Simulation summary

When a neutral Mg-on-Zn antisite in MgLaPd2Zn [I-4m2] (25-atom cell) is calculated with DFT (r2SCAN), the density of electronic states g(E) within roughly 0.4 eV on either side of the Fermi level is 0.472 states/eV per atom.